A nanosheet of Mo4S6TeSe was studied in DFT-LDA, where its effective mass of electrons equals 0.49 m_0.

Within r2SCAN meta-GGA, BeZn2F6 (space group C222) is found to have an effective mass of electrons of 0.70 m_0.

Within DFT-LDA, MgZnSe2 (space group #186) is found to have an effective mass of electrons of 0.11 m_0.

Within DFT (PBEsol), La2AlGaO6 (space group R-3) is found to have an effective mass of electrons of 1.76 m_0.

Within r2SCAN+rVV10, Mg2ZnCd5O8 (space group Cm) is found to have an effective mass of electrons of 0.18 m_0.

BiSbSeTe2 (space group #8) was studied in DFT (PBE), where its effective mass of electrons equals 0.11 m_0.

Within PW91, ScIn2AlGa2N6 (space group #8) is found to have an effective mass of electrons of 0.17 m_0.

A nanosheet of platinum disulphide (PtS2) (space group #164) (thickness of 2 layers) was studied in PBE+D3(BJ), where its effective mass of electrons equals 0.37 m_0.